We ran r2SCAN + harmonic transition-state theory on interstitial Cl (Cl$_{\mathrm{i}}$) diffusion in Ta$_2$AlC (P6$_3$/mmc) (fastest direction, in the (001) plane, at 1 bar Cl$_2$, assuming a dilute solution and no compound formation) (remark: not checked against measurements) and found that its base-10 logarithm of the permeability in atoms per meter per second at 100 °C is -44.5, its base-10 logarithm of the permeability in atoms per meter per second at 400 °C is -16.8 and its base-10 logarithm of the permeability in atoms per meter per second at 800 °C is -3.9.

We ran DFT-r2SCAN on Cr on Al's site in zinc-blende AlAs (F-43m) (in its lowest form at each charge) (remark: not checked against measurements) and found that its trace of the relaxation volume tensor for q = +1, E$_F$ at the VBM is -0.8 Å³, its defect relaxation volume in charge state +1 at E$_F$ = E$_{CBM}$ is -3.9 Å³, its ∂E^f/∂ε$_{biax}$, (001) plane, tensile ε > 0, q = +1, E$_F$ = VBM is 4 meV/% and its rate of change of formation energy with axial tensile strain, stress applied along [110] only, charge +1, electron chemical potential at the valence band maximum is 2 meV/%.

We ran DFT-r2SCAN on cleavage through a sheet of Y on Rh sites in the (111) plane of Rh (rhodium) (Fm$\bar{3}$m) (4.0 Y atoms/nm² (1 per 4 primitive surface cells), charge-neutral supercell, cleaved between atomic layers 2.19 Å apart) (remark: this method missed its lab check; r2SCAN probably overstates the clean faces' magnetism) and found that its change in relaxed work of separation per Y atom (bulk-to-surface segregation energy, negative if embrittling) is -1.37 eV and its change in relaxed work of separation ΔW$_{sep}$/W$_{sep}$,0 relative to the pure crystal is -19.3 %.

When one Kr atom in Ta$_2$O$_5$ in non-crystalline form (site of lowest insertion energy in one supercell, nearest atom of the unperturbed glass 2.81 Å from its center, tightest contact Kr–O 2.96 Å) is calculated with PBE0-D3(BJ) on r2SCAN+rVV10 geometries (remark: not checked against measurements; a learned potential made the glass), the binding energy of the dissolved species in the host (free gas as zero, negative if bound) is 0.13 eV.